{"formula": "cubic BeS₃", "sg": "I-43m", "case": "(1 0 0) slab", "xc": "DFT (r2SCAN)", "surface energy per unit area [J m⁻²]": 0.49}
{"formula": "In2O3", "sg": "Pbcn", "case": "(100) surface", "xc": "DFT (r2SCAN)", "surface energy per unit area [J m⁻²]": 1.28}
{"formula": "Pb2ZrTiO6", "sg": "R3m", "case": "(11-20) surface", "xc": "DFT (r2SCAN)", "remark": "perhaps lowered by a distortion", "surface energy per unit area [J m⁻²]": 1.07}
{"formula": "triclinic Ba₂La₂HfTi₃O₁₀N₂", "sg": "P1", "case": "(1 -1 0) slab", "xc": "DFT (r2SCAN)", "surface energy per unit area [J m⁻²]": 1.03}
{"formula": "tetragonal ZnMnS₂", "sg": "P-4m2", "case": "(0 0 1) slab", "xc": "DFT (r2SCAN)", "surface energy per unit area [J m⁻²]": 0.72}
{"formula": "tetragonal Cd₄BeTe₅", "sg": "I-4", "case": "(1 3 2) slab", "xc": "r2SCAN+rVV10", "surface energy per unit area [J m⁻²]": 0.40}
{"formula": "rhombohedral NaScS₂", "sg": "R-3m", "case": "(10-17) slab", "xc": "r2SCAN+rVV10", "surface energy per unit area [J m⁻²]": 0.69}
{"formula": "CrSi2-type NbGe₂", "case": "(22-43) slab", "xc": "DFT (r2SCAN)", "surface energy per unit area [J m⁻²]": 1.59}